First-principles data

[r2SCAN+rVV10] Tl3PaPu2Se6 (space group C2/m) (remark: One compound that might be among its lowest competing phases, PaPu2Se5 (structure by analogy, space group Pnma, with 32 atoms in its primitive cell), went uncalculated, so the energy above the hull may be too low): energy above hull = 23 meV/atom